Calculated properties

crystal	space group	case	functional	remark	result
Y8As3PS3	R-3m	neutral P-on-S antisite, 30-atom cell, from the pure elements	DFT (r2SCAN)	-	E_f 0.82 eV
tetragonal YGe2TaO8	I-4m2	neutral vacancy on the germanium sublattice (V_Ge) (site 2 of 2), calculated in a cell of 36 atoms	DFT (r2SCAN)	-	total spin magnetic moment of the cell 4 μB; maximum local spin moment 0.692 μB
MgZn2N2	P-3m1	(11-20) surface, 6.6 Å film	DFT (r2SCAN)	-	theoretical minimum direct band gap 1.148 eV
tetragonal Ir4Pt2Al3Co3	I4/mmm	-	rVV10	doubtful: it includes the strain energy of another functional's geometry	enthalpy of formation -0.38 eV/atom
rhombohedral CsLaTe2	R-3m	(11-20) facet, t_film = 14.1 Å	DFT (r2SCAN)	-	surface energy σ 0.43 J m-2
tetragonal Zr2PtNi2	P4/mbm	(100) facet, t_film = 6.9 Å	DFT (r2SCAN)	-	N(E) within ~0.2 eV of EF 0.711 states/eV per atom
tetragonal VW4Si3	I4/mcm	(101) facet, t_film = 10.7 Å	DFT-PBEsol	-	surface energy σ 2.71 J m-2
trigonal YbZn2As2	P-3m1	-	HSE03	doubtful	N(E) within ~0.4 eV of EF 0.015 states/eV per atom
trigonal PdS	P-3m1	chlorine at the sulfur position (Cl_S), +2% (0001) epitaxial strain, dopant fraction 1/18	DFT-PBEsol	-	N(E) within ~0.4 eV of EF 0.596 states/eV per atom
AlAs	P42/mnm	Sb substituting for As, 1 in 16	vdW-DF2	doubtful: it includes the strain energy of another functional's geometry	ΔE_sub 0.84 eV
tetragonal TiCoNiZn	I-4m2	(100) facet, t_film = 7.7 Å	SCAN+rVV10	-	N(E) within ~0.2 eV of EF 0.746 states/eV per atom
tetragonal Hf2CN	P4/nmm	(110) facet, t_film = 9.1 Å	AM05	-	N(E) within ~0.2 eV of EF 0.141 states/eV per atom